DFT results

Calculations on TaIrGe in P-6m2, No. 187 (using the HfIrGe cell parameters) with optB88-vdW yield a DOS near EF (about ±0.2 eV) of 0.278 states/eV per atom and a ⟨vF⟩ of 3.906 10⁵ m/s.